H/Ru(0001) (1 ML, fcc hollow), reacted Sn(NMe2)4 (split into C6H18N3Sn (on Ru) and C2H7N (with H from the slab, with no bond to the surface)), coverage = 0.99/nm2; r²SCAN on r²SCAN+rVV10 geometries (remark: other products may be lower); Φ (with adsorbate) 4.09 eV